Calculated properties

r2SCAN predicts that Cd₃Zn₂Se₂Te₃ (space group R3m) has a mean electron effective mass of 0.10 electron masses.

r2SCAN gives a sheet of W2S2SeTe (space group Cm) (2 layers) a mean electron effective mass of 0.44 electron masses.

r2SCAN+rVV10 predicts that YGaI₄ (space group C2/m) (remark: doubtful) has a mean electron effective mass of 0.88 electron masses.

PBEsol predicts that Mg2Zn3SSe4 (space group R3m) has a mean electron effective mass of 0.14 electron masses.

GLLB-SC gives HfZrSi₄C₆ (space group Cm) a mean electron effective mass of 0.35 electron masses.

r2SCAN+rVV10 gives a two-dimensional crystal of TiCl₂ (space group R3m) (3-layer slab) a mean electron effective mass of 1.40 electron masses.

HSE06 gives SnGeSeTe (space group R3m) a mean electron effective mass of 0.25 electron masses.

TASK gives BeZnSnGeP4 (space group I-4) a mean electron effective mass of 0.37 electron masses.

PBEsol predicts that Cd₃ZnTe₄ (space group Pmc2₁) has a mean electron effective mass of 0.06 electron masses.

r2SCAN predicts that LuMoN₃ (space group R3c) has a mean electron effective mass of 0.59 electron masses.

r2SCAN+SOC predicts that K₂PdS₂ (space group Cmc2₁) has a mean electron effective mass of 0.79 electron masses.

BLYP predicts that Cd4TeSe3 (space group P-43m) has a mean electron effective mass of 0.03 electron masses.

PBEsol predicts that BaSr₂O₃ (space group Immm) (remark: doubtful) has a mean electron effective mass of 0.50 electron masses.

rVV10 gives a two-dimensional crystal of Zr₃S₂Se₄ (space group C2/m) (3-layer slab) (remark: doubtful) a mean electron effective mass of 0.44 electron masses.

HISS gives Pb₆Se₅Te (space group C2/m) (remark: doubtful) a mean electron effective mass of 0.15 electron masses.

SCAN gives Ca2MnBr6 (space group C2/m) (remark: doubtful) a mean electron effective mass of 1.94 electron masses.

rev-vdW-DF2 predicts that Pb4CdS5 (space group Immm) has a mean electron effective mass of 0.20 electron masses.

r2SCAN predicts that B₆Sb (space group R3̄m) has a mean electron effective mass of 0.22 electron masses.

PBEsol gives BaSr₅O₆ (space group C2/m) (remark: doubtful) a mean electron effective mass of 0.50 electron masses.

LDA predicts that Ga₂Te₅ (space group I4/m) has a mean electron effective mass of 0.15 electron masses.

r2SCAN gives CdGa₂SnO₆ (space group C2/c) a mean electron effective mass of 0.27 electron masses.

MGGAC gives MgGePAs (space group I2₁2₁2₁) (remark: doubtful) a mean electron effective mass of 0.40 electron masses.

rev-vdW-DF2 gives InAl₂Ga₃Se₅S (space group Cm) a mean electron effective mass of 0.14 electron masses.

r2SCAN predicts that CuBiO2 (space group C2/m) has a mean electron effective mass of 0.38 electron masses.

rVV10 predicts that P₂S₃ (space group Pmn2₁) has a mean electron effective mass of 1.27 electron masses.

HISS predicts that a two-dimensional crystal of ScSeCl (space group Pmmn) (3-layer slab) has a mean electron effective mass of 2.86 electron masses.

LDA gives AsSeCl (space group P6₃mc) a mean electron effective mass of 0.28 electron masses.

HSE06+D3 predicts that a two-dimensional crystal of CaOBr (space group C2/m) (2-layer slab) (remark: doubtful) has a mean electron effective mass of 0.83 electron masses.

r2SCAN+D3(BJ) predicts that a sheet of CaMgP2Se6 (space group R3) (1 layer) has a mean electron effective mass of 0.47 electron masses.

PBEsol gives BaS₂O (space group Aea2) (remark: doubtful: two programs disagree under PBEsol) a mean electron effective mass of 0.82 electron masses.

HSE06+D3(BJ) predicts that a two-dimensional crystal of UO₂F₂ (space group R3̄m) (thickness 1 layer) (remark: doubtful) has a mean electron effective mass of 5.13 electron masses.

optB86b-vdW predicts that β-Zn₃As₂O₆ has a mean electron effective mass of 0.92 electron masses.